Computed values

According to PBE0-1/3, Sn2SiC3 (Imm2) (remark: doubtful: it includes the strain energy of another functional's geometry) has an energy of mixing from SiC and SnC in the F-43m structure of 64.30 meV/atom.